At the DFT-HSE06 level, AuCuS₄ (space group P2/c) shows an average distance between Cu and its 4 nearest neighbours of 2.353 Å. According to DFT-HSE06, Ba₄CrCuF₁₂ (space group C2/m) has an average distance between Cu and its 4 nearest neighbours of 2.288 Å and an average distance between Cr and its 4 nearest neighbours of 1.906 Å. At the DFT-r2SCAN level, ZnCu₂Al₂Te₆ (space group P1) shows an average distance between Cu and its 4 nearest neighbours of 2.560 Å. According to DFT-r2SCAN, Ba₃Rh₃CuIr₂Sn₆ (space group F222) has an average distance between Cu and its 4 nearest neighbours of 2.579 Å. According to DFT-r2SCAN, CuTi₂Si₂ (space group C2/m) has an average distance between Cu and its 4 nearest neighbours of 2.305 Å. At the DFT-HSE06 level, Cu₃AgSb₄S₈ (space group Pm) shows an average distance between Cu and its 4 nearest neighbours of 2.339 Å and an average distance between Ag and its 4 nearest neighbours of 2.559 Å.